First-principles data

amorphous HfO2 with 6.7 OH/nm², reaction HfCp2Cl2 → Hf(C5H5)2Cl* + Cl* (HfCp2Cl2 = dichlorobis(cyclopentadienyl)hafnium), slab cell with a surface area of 1.19 nm²
functional: HSE06-D3(BJ)//r²SCAN+rVV10
remark: not checked against measurements; one patch of a glass that a learned potential made
ΔE_rxn (separated reactants → adsorbed products): -1.69 eV

COH(a) → CO(a) + H(a) on the Ir(211) facet
functional: RPBE//rev-vdW-DF2
remark: not checked against measurements
energy change of the surface reaction, each species adsorbed on its own: -1.26 eV

pristine (100) surface of TiN, reaction iPrOH → C3H7O* + H* (by C-H scission, with the H going to the surface's N; iPrOH = isopropanol), slab cell with a surface area of 1.16 nm²
functional: rev-vdW-DF2//r²SCAN+rVV10
remark: not checked against measurements; its electronic state is in doubt
ΔE_rxn (separated reactants → adsorbed products): 0.33 eV

reaction Co(iPr-amd)2* → Co(CH3CH(CH2)NC(CH3)NCH(CH3)CH3)(iPr-amd)* + H* on Co(0001), iPr-amd: N,N'-diisopropylacetamidinate
functional: rev-vdW-DF2
remark: this method puts whole depositions too far uphill
energy change of the surface reaction, each species adsorbed on its own: -0.56 eV

amorphous SiO2 with 4.1 OH/nm², reaction O-[C2H6ClSi]* + MoCl5 → O-MoCl4* + [C2H6ClSi]Cl at a full inhibitor layer of dichlorodimethylsilane (bound by SiMe2Cl2 + H* → SiC2H6Cl* + HCl; 2.8 per nm²), less one molecule per cell,, slab cell with a surface area of 1.45 nm²
functional: r²SCAN+rVV10
remark: not checked against measurements; one patch of a glass that a learned potential made; the slab has a lower form
ΔE_rxn (separated reactants → adsorbed products): 0.12 eV
overall energy change of reaction from isolated reactants to isolated products: -0.01 eV

breakdown of RuO(OH) already adsorbed on ruthenium (10-15) into RuO* and OH*
functional: optB88-vdW//rev-vdW-DF2
remark: this method puts whole depositions too far uphill
energy change of the surface reaction, each species adsorbed on its own: -0.46 eV

the reaction MoO2I2* → MoO2I* + I* on Mo(110) precovered with 10.7 O per nm², 1.12 nm² cell
functional: rev-vdW-DF2
remark: this method puts whole depositions too far uphill; the layer rearranges into a higher form than its reference, and a lower one may exist; it may split as it lands; the layer has a lower arrangement that the search missed
energy change of the surface reaction, each species adsorbed on its own: -0.64 eV

the reaction Ta(NH2)(HI)I3* → Ta(NH2)I3* + HI* on N-terminated ε-TaN(10-11)
functional: optB88-vdW//rev-vdW-DF2
remark: this method puts whole depositions too far uphill
energy change of the surface reaction, each species adsorbed on its own: -1.15 eV

W (110), bare, reaction MoCl5 → MoCl4* + Cl* at a full inhibitor layer of methanethiol (bound by MeSH → CH3S* + ½ H2; 8.1 per nm²), less one molecule per cell,, slab cell with a surface area of 1.48 nm²
functional: rev-vdW-DF2//r²SCAN+rVV10
remark: not checked against measurements; a product has no bond to the surface, and might desorb; the reference layer relaxed to a lower form
ΔE_rxn (separated reactants → adsorbed products): -1.28 eV

reaction Zr(N(CH3)2)3* → Zr(N(CH3)2)2* + N(CH3)2* on Si-terminated ZrSi2(021) (axes c < a < b)
functional: rev-vdW-DF2
remark: this method puts whole depositions too far uphill
energy change of the surface reaction, each species adsorbed on its own: -0.75 eV

the reaction CH3CH2C* → CH3CHC* + H* on Mo/N-terminated β-Mo2N(001)
functional: RPBE//rev-vdW-DF2
remark: not checked against measurements
energy change of the surface reaction, each species adsorbed on its own: -0.09 eV

MoSi2(10-11) surface reaction MoO2I2* → MoO2I* + I* (hexagonal crystal structure, Si-terminated slab)
functional: rev-vdW-DF2
remark: this method puts whole depositions too far uphill; the surface itself rearranges
energy change of the surface reaction, each species adsorbed on its own: -0.55 eV

hydroxyl-covered α-Al2O3(0001) surface bearing 15.3 bridging OH groups nm⁻², reaction O-H* + SiMe3(NMe2) → O-SiMe3* + HNMe2 (first ligand exchange), lateral cell area of 1.37 nm²
functional: rev-vdW-DF2//r²SCAN+rVV10
remark: not checked against measurements; the by-product is still bonded
reaction energy from separated reactants to adsorbed products, before desorption: 1.28 eV

loss of one N atom from adsorbed CH2N to the surface, forming CH2* and N*, on Si-terminated WSi2(112) in the tetragonal phase
functional: optB88-vdW//rev-vdW-DF2
remark: not checked against measurements; the surface itself rearranges
energy change of the surface reaction, each species adsorbed on its own: -0.46 eV

methylated silica glass (SiCOH) with equal numbers of methyl groups and Si atoms (simulation cell Si22C22O33H66), reaction Si-O + HCl → Si-Cl + H-O of one molecule with one Si-O bond, at one 1.64 Å bond picked for a low transition state, with the attacked Si bonded to O at 1.62, O at 1.64, O at 1.65 and C at 1.84 Å, and the leaving O to 2 Si at an angle of 127° to the bond
functional: rev-vdW-DF2 on r²SCAN+rVV10 geometries
remark: the same calculation in r2SCAN+rVV10 missed its lab check on reaction energies; the glass is a bond-switching model
ΔE_rxn (vs. free molecule + empty glass, negative = favourable): 0.04 eV

CH2C(a) → CHC(a) + H(a) on the Rh(211) facet
functional: rev-vdW-DF2
remark: not checked against measurements
energy change of the surface reaction, each species adsorbed on its own: -0.51 eV